Simulation summary

crystal, system, functional, remark, "E_th (thermochemical, 0 K) [eV]"
gas-phase dissociative ionization e⁻ + AsMe2(iPr) → AsMe2⁺ + iPr + 2 e⁻, -, CCSD(T)//ωB97X-D3(BJ), not checked against measurements, 10.45
gas-phase dissociative ionization e⁻ + SnMeI2 → SnMeI⁺ + I + 2 e⁻, -, B2GP-PLYP-D3(BJ)//ωB97X-D3(BJ), not checked against measurements, 9.66
gas-phase dissociative ionization e⁻ + Ru(PhEt)(cod) → Ru(PhEt) + cod⁺ + 2 e⁻, "PhEt: ethylbenzene, cod: 1,5-cyclooctadiene", r2SCAN-D4//ωB97X-D3(BJ), not checked against measurements; the double hybrid and the other functionals disagree, 12.15
dissociative electron capture by gaseous SF2Cl to give SF2⁻ and atomic chlorine, -, ωB97M-V//ωB97X-D3(BJ), not checked against measurements, -0.37
electron-impact fragmentation of SiFI3 gas into the cation SiFI2⁺ and the atomic anion I⁻, -, B2GP-PLYP-D3(BJ)//ωB97X-D3(BJ), not checked against measurements, 7.57
O⁻ production by DEA to gas-phase RuOBr2 with RuBr2 as the neutral fragment, -, PBE0-D3(BJ)//ωB97X-D3(BJ), not checked against measurements; a ground state's spin is unsure, 2.74
gas-phase dissociative electron attachment e⁻ + Nb(NtBu)Br2 → Nb(NtBu)Br + Br⁻, -, B2GP-PLYP-D3(BJ)//ωB97X-D3(BJ), not checked against measurements, 1.20
the gas-phase ion-pair formation e⁻ + ICN → CN⁻ + I⁺ + e⁻, parent molecule: cyanogen iodide, r2SCAN-D4//ωB97X-D3(BJ), not checked against measurements, 9.93
the gas-phase dissociative electron attachment e⁻ + RuHCl3 → RuCl3⁻ + H, -, CCSD(T)//ωB97X-D3(BJ), not checked against measurements; a large triples correction; a ground state's spin is unsure, -1.44
the gas-phase ion-pair formation e⁻ + InO2 → InO⁺ (as loosely held pieces) + O⁻ + e⁻, -, B2GP-PLYP-D3(BJ)//ωB97X-D3(BJ), not checked against measurements, 9.80
the gas-phase dissociative electron attachment e⁻ + SiMeI3 → SiI3⁻ + CH3, -, r2SCAN-D4//ωB97X-D3(BJ), not checked against measurements, 0.24
gas-phase dissociative ionization e⁻ + BH2(NEtMe) → BH2⁺ + NEtMe + 2 e⁻, -, B2GP-PLYP-D3(BJ)//ωB97X-D3(BJ), not checked against measurements, 13.76
gas-phase ion-pair formation e⁻ + GeH3(NHMe) → GeH3⁻ + NHMe⁺ (rearranged) + e⁻, -, PBE0-D3(BJ)//ωB97X-D3(BJ), not checked against measurements, 7.65
gas-phase dissociative ionization e⁻ + V(OiPr) → V + OiPr⁺ (rearranged) + 2 e⁻, -, B2GP-PLYP-D3(BJ)//ωB97X-D3(BJ), not checked against measurements; a ground state's spin is unsure, 9.42
gas-phase dissociative ionization e⁻ + GaMe2Ph → GaMe2⁺ + Ph + 2 e⁻, -, B2GP-PLYP-D3(BJ)//ωB97X-D3(BJ), not checked against measurements, 9.69
electron ionization of gaseous GeH with loss of a neutral hydrogen atom to leave Ge⁺ + 2e⁻, -, r2SCAN-D4//ωB97X-D3(BJ), not checked against measurements, 10.76
the gas-phase dissociative electron attachment e⁻ + Si(NMe2)(OMe)3 → Si(OMe)3 + NMe2⁻, -, B2GP-PLYP-D3(BJ)//ωB97X-D3(BJ), not checked against measurements, 3.90
the gas-phase dissociative ionization e⁻ + SbF2Br → SbF2⁺ + Br + 2 e⁻, -, CCSD(T)//ωB97X-D3(BJ), not checked against measurements, 11.60
gas-phase electron-impact dissociative ionization SiF(OH)2 + e⁻ → OH⁺ + SiF(OH) + 2e⁻, -, r2SCAN-D4//ωB97X-D3(BJ), not checked against measurements, 16.60
reaction SiH2(NH2)2(g) + e⁻ → SiH2(NH2)⁺(g) + NH2(g) + 2e⁻, -, PBE0-D3(BJ)//ωB97X-D3(BJ), not checked against measurements, 11.15
gas-phase dissociative electron attachment e⁻ + Pt(CO)2(SMe2) → Pt(CO)2⁻ + Me2S, -, r2SCAN-D4//ωB97X-D3(BJ), not checked against measurements, -0.28
gas-phase dissociative ionization e⁻ + (SiMeCl2)2 → CH3SiCl2SiCl2CH2 + H⁺ + 2 e⁻, "parent molecule: 1,1,2,2-tetrachloro-1,2-dimethyldisilane", B2GP-PLYP-D3(BJ)//ωB97X-D3(BJ), not checked against measurements, 17.83
reaction GaH2(OH2)(g) + e⁻ → GaH2⁺(g) + H2O(g) + 2e⁻, -, r2SCAN-D4//ωB97X-D3(BJ), not checked against measurements, 7.59
the gas-phase dissociative ionization e⁻ + GaMe2(iPr) → GaMe2⁺ + iPr + 2 e⁻, -, B2GP-PLYP-D3(BJ)//ωB97X-D3(BJ), not checked against measurements, 8.68
gas-phase dissociative electron attachment e⁻ + PEt2 → PEt + C2H5⁻, -, B2GP-PLYP-D3(BJ)//ωB97X-D3(BJ), not checked against measurements, 3.05
the gas-phase dissociative electron attachment e⁻ + MnMe(CO)3 → Mn(CO)3⁻ + CH3, -, ωB97M-V//ωB97X-D3(BJ), not checked against measurements; the double hybrid and the other functionals disagree; a ground state's spin is unsure; spin-contaminated, 1.03
gas-phase dissociative electron attachment e⁻ + MoOCl(OtBu) → MoO(OtBu) + Cl⁻, -, ωB97M-V//ωB97X-D3(BJ), not checked against measurements, 0.79
fragmentation of a free MoH molecule into Mo⁺ + H⁻ by inelastic electron scattering, -, CCSD(T)//ωB97X-D3(BJ), not checked against measurements, 8.68
the gas-phase dissociative ionization e⁻ + AuMe(NH3) → AuMe + NH3⁺ + 2 e⁻, -, ωB97M-V//ωB97X-D3(BJ), not checked against measurements, 11.39
Cl⁻ production by DEA to gas-phase HfCl(OH)2 with Hf(OH)2 as the neutral fragment, -, B2GP-PLYP-D3(BJ)//ωB97X-D3(BJ), not checked against measurements, 1.61
reaction TeO(OH)2(g) + e⁻ → TeO(OH)⁺(g) + OH(g) + 2e⁻, -, B2GP-PLYP-D3(BJ)//ωB97X-D3(BJ), not checked against measurements, 11.73
GeFCl⁺ formation from gas-phase GeFCl2 (e⁻ + GeFCl2 → GeFCl⁺ + Cl + 2e⁻), -, CCSD(T)//ωB97X-D3(BJ), not checked against measurements, 12.51